TiO₂:Zr (rutile, 2 Zr_Ti in 8 f.u.) (P1, one SQS, σ_ij = 0) was studied in DFT (PBEsol) (remark: not checked against measurements), where its lowest Γ-point optical phonon frequency (24-atom cell, no LO-TO splitting) equals 48 1/cm and its maximum optical phonon frequency at Γ (24-atom cell, LO–TO splitting neglected) equals 800 1/cm.
An In atom (bonded to 6 O; to 5 O without the defect; 3.35 Å from the defect) at interstitial H (charge -1; as a hydroxyl; nearest metals Ga at 2.3 Å, In at 2.4 Å, In at 2.6 Å, Zn at 2.7 Å and In at 2.9 Å) in amorphous In-Ga-Zn oxide (In:Ga:Zn = 2:1:2) was studied in DFT (r2SCAN) (remark: such values missed their lab check, which had only other elements; a learned potential made the glass; metals trap two of the electrons, and in HSE06 such forms are almost never as stable as charge +1), where its QCC C_Q for In-115 equals -280 MHz and its EFG asymmetry parameter η equals 0.79.
Within PBEsol + Boltzmann transport, Cu₂Cd Laves phase (P6₃/mmc) (remark: the same calculation in r2SCAN missed its lab check) is found to have a ρ_ph along the a axis at 373 K of 7.96 uOhm cm, a phonon-limited electrical resistivity along c at 373 K of 10.2 uOhm cm and a phonon-limited electrical resistivity at 373 K, averaged over directions of 8.60 uOhm cm.
decomposition of adsorbed COH to adsorbed OH and adsorbed atomic carbon on the Cu(111) surface was studied in harmonic transition-state theory on r²SCAN+rVV10//rev-vdW-DF2 (remark: the same calculation in rev-vdW-DF2 missed its lab check on barriers; a lower minimum than the products' lies just after the saddle), where its lg(k_rev/s⁻¹) at 300 °C, site-normalised, unit coverages equals 1.4.
Within ωB97M-V/C-PCM//B3LYP-D4, the aqueous reaction H2O2 + Ge(SiH3)(OSiH3)3 → H2O + Ge(OSiH3)4 (undissociated molecules at 1 mol/L in pure water, no explicit solvent) (remark: checked against only a few measurements) is found to have a Δ_rG(25 °C) of -435.2 kJ/mol.
gaseous SiF3(NHMe) (name: trifluoro(methylamino)silane) was studied in binary-encounter-Bethe (BEB) theory on Hartree-Fock orbitals with an ωB97M-V threshold (remark: not checked against measurements), where its k_iz (Maxwellian, T_e = 2 eV) equals 9.1e-17 m³/s, its k_iz (Maxwellian, T_e = 3 eV) equals 8.3e-16 m³/s, its k_iz (Maxwellian, T_e = 5 eV) equals 6.6e-15 m³/s and its k_iz (Maxwellian, T_e = 10 eV) equals 4.4e-14 m³/s.
Within RPBE//r²SCAN+rVV10, the reaction N(surface) + 3 HF(g) → 3 F(surface) + NH3(g) on AlN(10-10), with one F on each top Al and one H on each top N, after replacing 6.5 N per nm² by 3 F each (0.93 nm² cell) (remark: not checked against measurements; a rebuilt layer, which a real surface needn't reach) is found to have a mean ΔE_rxn from zero up to this coverage of -2.63 eV and an incremental reaction energy, averaged from 4.3 per nm² up to this coverage of -3.63 eV.
Within DFT-LDA, B and Y co-doped wurtzite AlN (12.5% and 12.5% of cation sites, respectively) (fully relaxed, single Al₃₆B₆Y₆N₄₈ SQS, single domain) (remark: not checked against measurements) is found to have a piezoelectric tensor element e33 of 2.02 C m⁻², a piezoelectric tensor element e31 of -0.62 C m⁻², a piezoelectric tensor element e15 of -0.44 C m⁻² and a piezoelectric stress constant e31,f of a clamped thin film of -1.56 C m⁻².
Ta(NH)Br₄ on N-terminated ε-TaN(101̄1) was studied in rev-vdW-DF2, where its minimum adsorbate–surface Ta–N distance equals 2.01 angstrom, its d_min(Ta_ads-Ta_surf) equals 2.85 angstrom, its minimum adsorbate–surface Br–Ta distance equals 2.60 angstrom, its minimum adsorbate–surface N–Ta distance equals 2.19 angstrom, its longest Ta–Br bond in the adsorbed species equals 2.98 angstrom and its r(Ta–N) within the adsorbate equals 2.00 angstrom.
Within one-shot HSE06 on r²SCAN+rVV10 orbitals and geometries, a free-standing β-Ga₂O₃ (001) slab (C2/m phase) with 6 cation layers (indices based on a 12.2 × 3.0 × 5.8 Å unit cell, 2×1 supercell, coverage of 2 HCl per 37 Å² on each side) (remark: not checked against measurements; sensitive to the arrangement of H; the k-mesh can miss a band edge) is found to have a bulk-referenced electron affinity (average of the two surfaces) of 4.84 eV.
Within r²SCAN+rVV10, TiO₂:Hf (rutile, 1 Hf_Ti in 8 f.u.) (P1 structure, (101) film constrained to the MoO₂ lattice, directions refer to the ideal rutile unit cell) (remark: not checked against measurements; for one orientation of the dopants) is found to have an a-axis lattice constant of 4.635 angstrom, a unit cell parameter b of 4.848 angstrom, a unit cell parameter c of 2.963 angstrom, a V/Z of 33.26 Å3 and a maximum absolute deviation of the lattice angles α, β, γ from 90° of 2.0 °.
the gas-phase reaction Si(NMe2)4 → SiH(NMe2)3 + MeN=CH2 was studied in transition-state theory on PBE0-D3(BJ) (remark: not checked against measurements), where its log10(k∞/s⁻¹) at 200 °C equals -23.0, its log10(k∞/s⁻¹) at 300 °C equals -16.7 and its log10(k∞/s⁻¹) at 400 °C equals -12.2.
Within ωB97M-V/SMD//B3LYP-D4, Si–C bond cleavage by aqueous F⁻ in the low-k organosilicate cluster model SiF₃-CH₃ (1 further explicit water, etchant at 1 mol/L, associative path) (remark: this method missed its lab check; with so few waters the separated reactants lie too high, so the etchant seems too reactive) is found to have a ΔE_el(separated reactants → reactant complex) of -8.6 kJ/mol, a first-intermediate (adduct) electronic energy relative to the free reactants of -88.5 kJ/mol, an electronic energy change on forming the second intermediate (an adduct) from the isolated reactants of -63.1 kJ/mol, a relative electronic energy of TS3 (Si–C scission with H transfer, separated reactants = 0) of 37.0 kJ/mol and an electronic energy of the product complex relative to the isolated reactants of -186.6 kJ/mol.
Within DD-r²SCAN, a Mo interstitial (Moᵢ) in 4H-silicon carbide (global-minimum configuration found for each charge state) (remark: not checked against measurements) is found to have a relaxation volume ΔV_rel of the 0 charge state of 14.4 Å3, a rate of change of formation energy with (001) in-plane biaxial tensile strain at charge 0 of -538 meV/% and a strain coefficient of the formation energy for uniaxial stress along [100], tension positive, charge state q = 0 of -214 meV/%.
Within RPBE//r²SCAN+rVV10, the etch step (*O)SiF3 + COF2(g) → *OCOF + SiF4(g) (COF2 breaking the last Si-O back bond; once the site has reacted with 2 HF) on (101)-oriented α-cristobalite SiO₂ with 4.9 single surface silanol groups per square nanometer (1.63 nm² slab model) (remark: not checked against measurements) is found to have an initial-state adsorption energy E_ad (negative for binding) of 0.09 eV, a reaction energy ΔE_r (free reactants → free products) of -0.40 eV, an overall reaction energy at the best site identified (reactants and products both separated) of -0.52 eV, a reaction energy from separated reactants to adsorbed products of -0.07 eV and an E_des of the gaseous product of -0.33 eV.
Within r²SCAN+rVV10, the band of the antisymmetric N-H stretch of weakly hydrogen-bonded NH2 bonded to Si (3 modes per cell) at the reacting site before the step N-H* + Si(nPr)Cl3 → N-Si(nPr)Cl2* + HCl on β-Si₃N₄(0001) functionalized with NH₂ at 6.0/nm² and NH at 6.0/nm² (A_cell = 1.5 nm²) (remark: not checked against measurements) is found to have an IR intensity per cell with the field normal to the surface of 11 km/mol.
Within hybrid DFT (HSE06), O interstitial in amorphous In-Ga-Zn-O (In:Ga:Zn = 1:1:2) (peroxide configuration when the defect charge is 0, one O coordinated by Ga (1.94 Å) and two Zn (1.98, 2.24 Å), the other by two Zn (2.09, 2.22 Å), Fermi energy at the conduction band edge, relative to ½O₂) (remark: a learned potential made the glass; not checked against measurements, and a related check on crystals missed; a single hole may be bound too weakly; one site in one model) is found to have a defect formation energy E^f[X^q] for q = -1 of 0.17 eV.
Within transition-state theory on rev-vdW-DF2//r²SCAN+rVV10, the reaction HfCp(NMe2)3 → C11H22HfN3* + H* (by C-H scission; HfCp(NMe2)3 = (cyclopentadienyl)tris(dimethylamido)hafnium) at a full inhibitor layer of ethanethiol (bound by EtSH → C2H5S* + ½ H2; 6.3 per nm²), less one molecule per cell, on Ru (0001), bare (at a gas pressure of 10 Pa, in a 1.57 nm² simulation cell) (remark: not checked against measurements; an unconfirmed saddle; other bonds change too; the inhibitors move aside, over an unknown barrier; with estimated vibrations) is found to have a common logarithm of the rate coefficient for the reverse process (per second) at 250 °C of 6.9.
H₂O* + F* → HF* + OH* on Co(0001) was studied in RPBE//rev-vdW-DF2 (remark: not checked against measurements), where its reaction energy for separately adsorbed reactants and products equals 0.13 eV.
a pseudomorphic Pd overlayer on single-layer MoS₂ was studied in r²SCAN+rVV10 (remark: this method missed its lab check on wetting; this method wrongly makes the bulk metal magnetic), where its layer 1 addition energy per atom, relative to the equilibrium bulk metal (negative: wets) equals 1.29 eV, its formation energy per atom of monolayer 2 relative to the unstrained bulk metal equals 0.46 eV, its formation energy per atom of monolayer 3 relative to the unstrained bulk metal equals 0.22 eV and its Δγ for the first monolayer, bulk-metal reference equals 2.37 J/m^2.
Within ωB97M-V//ωB97X-D3(BJ), gas-phase fragmentation of the InHI₂⁻ anion to H⁻ and neutral InI₂ (remark: not checked against measurements) is found to have a 0 K dissociation energy of 3.82 eV.
Within DFT (r2SCAN), the layered hexagonal polymorph of GaN (kept unbuckled) with zinc on 18.8% of the metal sites and 6.25% of the nitrogen sites vacant for charge balance (σ = 0, single SQS configuration, Ga₃₉Zn₉N₄₅) (remark: not checked against measurements) is found to have a relative energy with respect to the wurtzite phase of 361.7 meV per formula unit.
Within DFT (r2SCAN), an In atom (with a share of the trapped electrons; neighbours O at 2.10, 2.16 and 2.25 Å; nearest metal In at 2.81 Å; 2.71 Å from the defect) at interstitial H (charge -1; as a hydroxyl; nearest metals Zn at 2.4 Å, Zn at 2.5 Å, In at 2.7 Å, In at 2.8 Å and Ga at 3.2 Å) in amorphous InGaZnO4 (cooled at 270 K/ps) (remark: a learned potential made the glass; metals trap two of the electrons, and in HSE06 such forms are almost never as stable as charge +1) is found to have a Δn_s in the atomic sphere relative to the same atom without the defect of 0.21.
Within PBEsol + Kubo-Greenwood, a-IrAl (quenched from the melt, no thermal motion) (remark: the same calculation in r2SCAN missed its lab check on glasses; a learned potential made the glass) is found to have a residual dc resistivity of 201 uOhm cm.